DFT results

With r2SCAN+D3(BJ), we obtain for Ta2 Te3 in P21/m a heat of formation of -0.35 eV per atom.
Calculations on Co1 Fe1 Mn2 Ni2 Pd2 in P2/m with PBEsol (remark: doubtful) yield a heat of formation of 0.06 eV per atom.
With r²SCAN, we obtain for Mg1 Te2 Zn1 in Pnma a heat of formation of -0.69 eV per atom.
With PBEsol, we obtain for Al1 In1 N4 Sc1 Y1 in P2/m a heat of formation of -1.19 eV per atom.
With mBEEF, we obtain for Ge1 In2 Sn1 Te4 in P2/m (remark: doubtful: it includes the strain energy of another functional's geometry) a heat of formation of -0.19 eV per atom.
Calculations on Ag5 Ba6 Pd1 in Cmmm with r²SCAN yield a heat of formation of -0.28 eV per atom.
With PET-OMat-S (machine-learned potential), we obtain for Be1 Cd1 P4 Si2 in Ama2 a heat of formation of -0.16 eV per atom.
With r2SCAN+rVV10, we obtain for Al1 Cu2 Ni1 in I4/mmm a heat of formation of -0.26 eV per atom.
Calculations on B1 Rh6 Zn5 in Immm with MACE-MPA-0 (machine-learned potential) yield a heat of formation of -0.32 eV per atom.
With HSE06, we obtain for Ba2N in R-3m (remark: doubtful: it includes the strain energy of another functional's geometry) a heat of formation of -0.46 eV per atom.
With optB88-vdW, we obtain for In1 Pt1 Y2 in P4/mmm (remark: doubtful: it includes the strain energy of another functional's geometry) a heat of formation of -0.92 eV per atom.
Calculations on ScAuAg in P4/mmm with r2SCAN+SOC (remark: doubtful: it includes the strain energy of another functional's geometry) yield a heat of formation of -0.63 eV per atom.
With HSE06, we obtain for B1 Pd1 Pt2 in Cmcm (remark: doubtful: it includes the strain energy of another functional's geometry) a heat of formation of -0.32 eV per atom.
Calculations on Mo1 Nb1 O5 in P4/nmm with WC yield a heat of formation of -2.40 eV per atom.
With PET-OMat-S (machine-learned potential), we obtain for Hf3 In6 Rh4 Sc3 in Amm2 a heat of formation of -0.62 eV per atom.
Calculations on La6Ru6ZnCd2 in Immm with PBEsol yield a heat of formation of -0.17 eV per atom.
With SevenNet-l3i5 (machine-learned potential), we obtain for La1 Si1 Zn1 in P63/mmc a heat of formation of -0.66 eV per atom.
Calculations on Ge4 Si2 Ti3 in C2 with PET-MAD-S 1.6 (machine-learned potential) yield a heat of formation of -0.41 eV per atom.
With BLYP, we obtain for B1 Co1 La1 N1 in P4/nmm (remark: doubtful: it includes the strain energy of another functional's geometry) a heat of formation of -0.92 eV per atom.
With r²SCAN, we obtain for Al1 Ir2 Sb1 Ta2 in I-42d a heat of formation of -0.71 eV per atom.
With PET-OMAD-S (machine-learned potential), we obtain for Al6 Nb1 Pt6 Ti3 in Pmm2 a heat of formation of -0.71 eV per atom.
With MS-B86bl, we obtain for Hf2TiSe6 in C2/m (remark: doubtful: it includes the strain energy of another functional's geometry) a heat of formation of -1.23 eV per atom.
Calculations on HfZr2NbN4 in R-3m with r2SCAN+SOC (remark: doubtful: it includes the strain energy of another functional's geometry) yield a heat of formation of -1.72 eV per atom.
With r²SCAN, we obtain for Au3SnBiSb in Cmcm a heat of formation of -0.03 eV per atom.